First-principles data

According to harmonic transition-state theory on optB88-vdW//rev-vdW-DF2, the conversion of adsorbed CH₃C(C)CCH₂ and adsorbed oxygen into adsorbed CH₃C(C)CCH and adsorbed OH on Ru(0001) (remark: the same calculation in rev-vdW-DF2 missed its lab check on barriers) has a 200 °C forward rate constant per site at unit coverages, log10(k/s⁻¹) of -2.2, a 300 °C forward rate constant per site at unit coverages, log10(k/s⁻¹) of 0.6, a 400 °C forward rate constant per site at unit coverages, log10(k/s⁻¹) of 2.5 and a log10 of the site-normalized backward rate constant in s⁻¹ at unit coverages, 300 °C of 4.0. According to harmonic transition-state theory on optB88-vdW//rev-vdW-DF2, the reaction Mo((CH3)3CN)2(N(CH3)2)* → Mo((CH3)3CN)2* + N(CH3)2* on Mo(111) (remark: the same calculation in rev-vdW-DF2 missed its lab check on barriers) has a decadic logarithm of the forward rate coefficient in s⁻¹ at 200 °C of 12.2, a decadic logarithm of the forward rate coefficient in s⁻¹ at 300 °C of 12.4, a decadic logarithm of the forward rate coefficient in s⁻¹ at 400 °C of 12.6 and a log10 of the site-normalized backward rate constant in s⁻¹ at unit coverages, 300 °C of 5.1.